Pca2_1 Hf0.5Zr0.5O2 (011) slab in vacuum (8 cation layers), polar axis c, Hf and Zr in alternate planes, at -3% biaxial strain, with 1 × (OH⁻ added on the positive face and H⁺ added on the negative face) per 35 Å² cell by r²SCAN+rVV10 (remark: not checked against measurements) → average nearest-neighbour bond length in cation plane 7 starting from the polarisation's positive face 2.163 angstrom, average nearest-neighbour bond length in cation plane 8 starting from the polarisation's positive face 2.105 angstrom
Pca2_1 ZrO2 (011) slab in vacuum (8 cation layers), polar c axis, 1 O²⁻ moved from the negative face to the positive face per 1×2 surface supercell of 76 Å² by r²SCAN+rVV10 (remark: not checked against measurements) → average nearest-neighbour bond length in cation plane 7 starting from the polarisation's positive face 2.141 angstrom, average nearest-neighbour bond length in cation plane 8 starting from the polarisation's positive face 2.072 angstrom
T-phase (P42/nmc) HfO2 (100) film with 12 layers of metal ions and vacuum on both sides, indexed with a = 3.6 Å, b = 3.6 Å, c = 5.2 Å, no adsorbates by r²SCAN+rVV10 (remark: not checked against measurements; it may have no barrier to the lower form; only metastable) → average bond distance in metal layer 7 counting from the face with the higher vacuum energy 2.143 angstrom, average bond distance in metal layer 8 counting from the face with the higher vacuum energy 2.118 angstrom, average bond distance in metal layer 9 counting from the face with the higher vacuum energy 2.132 angstrom, average bond distance in metal layer 10 counting from the face with the higher vacuum energy 2.103 angstrom, average bond distance in metal layer 11 counting from the face with the higher vacuum energy 2.129 angstrom, average bond distance in metal layer 12 counting from the face with the higher vacuum energy 2.102 angstrom